R-3 MnTiO3(0001) on Pnnm OsP2(010) by r²SCAN+rVV10 with HSE06 band edges → Ev(MnTiO3) - Ev(OsP2) 0.227 eV, Ec(MnTiO3) - Ec(OsP2) 2.21 eV
Sb2Te3 (0001) (R-3m)/Tm2O2S (0001) (P-3m1) heterojunction by r²SCAN+rVV10 with HSE06 band edges (remark: 4f levels left out) → Ev(Sb2Te3) - Ev(Tm2O2S) 1.08 eV, Ec(Sb2Te3) - Ec(Tm2O2S) -2.84 eV
CdS (111)A (F-43m)/InSe (0001) (R3m) heterojunction by r²SCAN+rVV10 with HSE06 band edges → Ev(CdS) - Ev(InSe) 0.266 eV, Ec(CdS) - Ec(InSe) 1.25 eV
GeSb2Te4 (0001) (R-3m)/CuSbS2 (100) (Pnma) heterojunction by r²SCAN+rVV10 with HSE06 band edges → Ev(GeSb2Te4) - Ev(CuSbS2) 0.436 eV, Ec(GeSb2Te4) - Ec(CuSbS2) -0.976 eV
MgSe2 (110) (Pa-3)/CaMg2N2 (0001) (P-3m1) heterojunction by r²SCAN+rVV10 with HSE06 band edges → Ev(MgSe2) - Ev(CaMg2N2) -0.975 eV, Ec(MgSe2) - Ec(CaMg2N2) -1.62 eV
P-3m1 Li2CeP2(0001) on P21/m V2O5(001) by r²SCAN+rVV10 with HSE06 band edges → Ev(Li2CeP2) - Ev(V2O5) 2.15 eV, Ec(Li2CeP2) - Ec(V2O5) 0.757 eV
Fm-3m YN(100) on P4/nmm PrSF(001) by r²SCAN+rVV10 with HSE06 band edges (remark: 4f levels left out) → Ev(YN) - Ev(PrSF) 1.52 eV, Ec(YN) - Ec(PrSF) 0.511 eV
Pbcn BiVO4(010) on R-3m Sb2Te2Se(0001) by r²SCAN+rVV10 with HSE06 band edges → Ev(BiVO4) - Ev(Sb2Te2Se) -3.10 eV, Ec(BiVO4) - Ec(Sb2Te2Se) 0.248 eV
F-43m LiZnP(110) on Pm-3m BaSnO3(100), fit 2 by r²SCAN+rVV10 with HSE06 band edges → Ev(LiZnP) - Ev(BaSnO3) 2.85 eV, Ec(LiZnP) - Ec(BaSnO3) 2.12 eV
Pnma SnSe(100) on P63/mmc MoTe2(0001) by r²SCAN+rVV10 with HSE06 band edges → Ev(SnSe) - Ev(MoTe2) 0.394 eV, Ec(SnSe) - Ec(MoTe2) 0.168 eV
KMgF3 (100) (Pm-3m)/InGaAs2 (100) (P-4m2) [zincblende (110)] heterojunction by r²SCAN+rVV10 with HSE06 band edges → Ev(KMgF3) - Ev(InGaAs2) -4.71 eV, Ec(KMgF3) - Ec(InGaAs2) 4.53 eV
NdOBr (001) (P4/nmm)/Ge (100) (Fd-3m) heterojunction by r²SCAN+rVV10 with HSE06 band edges (remark: 4f levels left out) → Ev(NdOBr) - Ev(Ge) -2.46 eV, Ec(NdOBr) - Ec(Ge) 2.36 eV
Fm-3m HfO2(111) on P63mc ZnO(10-10) by r²SCAN+rVV10 with HSE06 band edges → Ev(HfO2) - Ev(ZnO) -0.243 eV, Ec(HfO2) - Ec(ZnO) 2.67 eV; vs expt.: the interface of ZnO with HfO2: conduction band offset = 2.29 eV (HfO2's edge is the higher)
AlP (100) (F-43m)/Bi2O3 (10-1) (P21/c) heterojunction by r²SCAN+rVV10 with HSE06 band edges → Ev(AlP) - Ev(Bi2O3) 0.698 eV, Ec(AlP) - Ec(Bi2O3) -0.0968 eV
Cu2SiS3 (010) (Cc)/GaSb (110) (F-43m) heterojunction by r²SCAN+rVV10 with HSE06 band edges → Ev(Cu2SiS3) - Ev(GaSb) -0.749 eV, Ec(Cu2SiS3) - Ec(GaSb) 1.14 eV
CdSe (110) (F-43m)/Dy2O2Te (103) (I4/mmm) heterojunction by r²SCAN+rVV10 with HSE06 band edges (remark: 4f levels left out) → Ev(CdSe) - Ev(Dy2O2Te) -0.748 eV, Ec(CdSe) - Ec(Dy2O2Te) -1.03 eV
CdS (10-10) (P63mc)/CsO (013) (Immm) heterojunction, lattice match 2 by r²SCAN+rVV10 with HSE06 band edges → Ev(CdS) - Ev(CsO) -1.70 eV, Ec(CdS) - Ec(CsO) -2.73 eV
InNbO4 (110) (P2/c)/BaNb2O6 (010) (C2221) heterojunction, lattice match 2 by r²SCAN+rVV10 with HSE06 band edges → Ev(InNbO4) - Ev(BaNb2O6) -0.906 eV, Ec(InNbO4) - Ec(BaNb2O6) -0.379 eV
MgCl2 (0001) (P-3m1)/SrO (100) (Fm-3m) heterojunction by r²SCAN+rVV10 with HSE06 band edges → Ev(MgCl2) - Ev(SrO) -4.35 eV, Ec(MgCl2) - Ec(SrO) -2.13 eV
I4/mmm OsAl2(001) on 6H SiC(10-10) by r²SCAN+rVV10 with HSE06 band edges → Ev(OsAl2) - Ev(SiC) 1.31 eV, Ec(OsAl2) - Ec(SiC) -0.566 eV
NiO (100) (Fm-3m)/InGaAs2 (001) (P-4m2) [zincblende (100)] heterojunction by r²SCAN+rVV10 with HSE06 band edges → Ev(NiO) - Ev(InGaAs2) -1.93 eV, Ec(NiO) - Ec(InGaAs2) 2.13 eV
F-43m ZnSe(110) on Pm-3m BaSnO3(100), fit 3 by r²SCAN+rVV10 with HSE06 band edges → Ev(ZnSe) - Ev(BaSnO3) 1.58 eV, Ec(ZnSe) - Ec(BaSnO3) 1.33 eV
ThOS (001) (P4/nmm)/SrTiO3 (100) (Pm-3m) heterojunction by r²SCAN+rVV10 with HSE06 band edges → Ev(ThOS) - Ev(SrTiO3) -0.352 eV, Ec(ThOS) - Ec(SrTiO3) -1.84 eV
La4Ti3O12 (10-14) (R-3)/TiO2 (112) (I41/amd) heterojunction by r²SCAN+rVV10 with HSE06 band edges → Ev(La4Ti3O12) - Ev(TiO2) 0.0599 eV, Ec(La4Ti3O12) - Ec(TiO2) 0.963 eV
SrY2O4 (001) (Pnma)/Ge (110) (Fd-3m) heterojunction, lattice match 2 by r²SCAN+rVV10 with HSE06 band edges → Ev(SrY2O4) - Ev(Ge) -3.86 eV, Ec(SrY2O4) - Ec(Ge) 0.775 eV
SiGe (110) (F-43m)/ZnS (110) (F-43m) heterojunction by r²SCAN+rVV10 with HSE06 band edges → Ev(SiGe) - Ev(ZnS) 2.25 eV, Ec(SiGe) - Ec(ZnS) -0.147 eV
WO3 (001) (P4/nmm)/In2S3 (001) (I41/amd) heterojunction by r²SCAN+rVV10 with HSE06 band edges → Ev(WO3) - Ev(In2S3) -1.50 eV, Ec(WO3) - Ec(In2S3) -1.77 eV
MoO3 (100) (Pnma)/InP (100) (F-43m) heterojunction by r²SCAN+rVV10 with HSE06 band edges → Ev(MoO3) - Ev(InP) -0.980 eV, Ec(MoO3) - Ec(InP) 0.841 eV
F-43m GaAs(110) on I-42d CuGaSe2(110) by r²SCAN+rVV10 with HSE06 band edges → Ev(GaAs) - Ev(CuGaSe2) 0.347 eV, Ec(GaAs) - Ec(CuGaSe2) 0.289 eV
HfGeO4 (001) (I41/a)/CaO (100) (Fm-3m) heterojunction by r²SCAN+rVV10 with HSE06 band edges → Ev(HfGeO4) - Ev(CaO) -3.02 eV, Ec(HfGeO4) - Ec(CaO) -2.09 eV
RuSi (100) (P213)/CaO2 (001) (I4/mmm) heterojunction by r²SCAN+rVV10 with HSE06 band edges → Ev(RuSi) - Ev(CaO2) 1.97 eV, Ec(RuSi) - Ec(CaO2) -2.44 eV
ZnAl2Te4 (100) (I-4)/ZnGa2O4 (100) (Fd-3m) heterojunction by r²SCAN+rVV10 with HSE06 band edges → Ev(ZnAl2Te4) - Ev(ZnGa2O4) 3.81 eV, Ec(ZnAl2Te4) - Ec(ZnGa2O4) 1.59 eV